- BiF₆K₂Tl (P2₁): r2SCAN+rVV10 calculated band gap 4.38 eV
- B₃Ca₃N₆Sr₂ (Fmmm): r2SCAN+rVV10 V/N 14.7 Å³/atom
- Rb2NaLuF6 (Fm-3m): DD-r2SCANH with spin-orbit coupling difference between the lowest direct and fundamental band gaps (E_dir − E_g) in DD-r2SCANH 0.00 eV
- Fe₉NbO₁₆ (P3m1): r2SCAN+U largest local moment 3.91 μ_B, μ_0M_s 0.61 T, energy advantage of parallel spin alignment over the best alternative arrangement -170 meV per magnetic atom
- CsCa(OH)3 (P1): r2SCAN+rVV10 volumetric mass density 3.55 g cm⁻³, energy relative to the most stable decomposition products 13 meV/atom, cohesive energy 4.14 eV atom⁻¹
- ThPdPb (F-43m): r²SCAN V/N 26.7 Å³/atom
- Mg₂O₄Tc (Imm2): r²SCAN largest local moment 1.37 μ_B, μ_0M_s 0.00 T, energy advantage of parallel spin alignment over the best alternative arrangement -213 meV per magnetic atom
- Br₃Cl₄P₂ (R3): r2SCAN+D4 ΔH_f -0.59 eV atom⁻¹